Computed values

bare Mo(110), surface Mo atom (bonded to 10 Mo, and to Cl and Si of the adsorbate; 0.2 Å above the adsorbate-free surface's top heavy atom; one of 2 alike) beside reacted Si(nPr)Cl3 (split into C3H7Si (on Mo) and 3 × Cl (on Mo)), coverage 0.89 per nm² by PBEsol ΔSCF on r²SCAN+rVV10 geometries (remark: its lab check passed, but had no case like this; other products may be lower) -> core-level Mo 3d5/2 binding energy (from the Fermi level, calibrated to one measured line) 227.83 eV, core-level Mo 3d5/2 binding-energy shift (relative to the substrate's own line) -0.07 eV
clean Pt(111), Mo atom (in C5MoO5; bonded to 5 C, and to 2 Pt of the surface) of the adsorbed product of the step Mo(CO)6 → Mo(CO)5* + CO*, coverage 0.94 per nm² by r²SCAN ΔSCF on r²SCAN+rVV10 geometries (remark: its lab check passed, but had no case like this; the program warned about the relaxation's electronic state; its calibration, in a metal, may not carry over; the product may have lower forms; less sure for a transition metal in a compound) -> core-level Mo 3d5/2 binding energy (from the Fermi level, calibrated to one measured line) 227.68 eV
amorphous HfO₂ with 6.7 OH groups/nm², Mo atom (in Cl4MoO; bonded to O and 4 Cl, and to O of the surface) of reacted MoOCl4 (split into Cl3MoO (on O) and Cl (on Hf)), coverage 0.84 per nm² by PBEsol ΔSCF on r²SCAN+rVV10 geometries (remark: its lab check passed, but had no case like this; one small patch, and a learned potential made the glass; its calibration, in a metal, may not carry over; other products may be lower; less sure, as electrons probably drifted into a level that the hole pulls down; functionals disagree widely; less sure for a transition metal in a compound) -> core-level Mo 3d5/2 binding energy (from the vacuum level of the adsorbate-free surface, calibrated to one measured line) 236.69 eV
OH-terminated α-cristobalite SiO₂(101) bearing 4.9 single Si–OH groups per square nanometer, Mo atom (in Cl3HMoS; bonded to 3 Cl and S, and to O of the surface) of the adsorbed product of the step O-MoCl4* + H2S → O-MoCl3(SH)* + HCl (earlier: MoCl5 binds at O-H and loses Cl as HCl), coverage 0.61 per nm² by HSE06 ΔSCF on r²SCAN+rVV10 geometries (remark: its lab check passed, but had no case like this; its calibration, in a metal, may not carry over; the product may have lower forms; less sure, as electrons probably drifted into a level that the hole pulls down; about the mean of a spin-split line; functionals disagree widely; less sure for a transition metal in a compound) -> core-level Mo 3d5/2 binding energy (from the vacuum level of the adsorbate-free surface, calibrated to one measured line) 238.86 eV
amorphous InGaZnO₄ with 6.9 OH groups/nm², Mo atom (in F6Mo; bonded to 6 F, and to O of the surface) of reacted MoF6 (turned into F6MoO (with O from the slab, on In and Zn)), coverage 0.86 per nm² by HSE06 ΔSCF on r²SCAN+rVV10 geometries (remark: its lab check passed, but had no case like this; one small patch, and a learned potential made the glass; the surface is metastable, as it has a lower form; its calibration, in a metal, may not carry over; other products may be lower; less sure, as electrons probably drifted into a level that the hole pulls down; functionals disagree widely; less sure for a transition metal in a compound) -> core-level Mo 3d5/2 binding energy (from the vacuum level of the adsorbate-free surface, calibrated to one measured line) 240.08 eV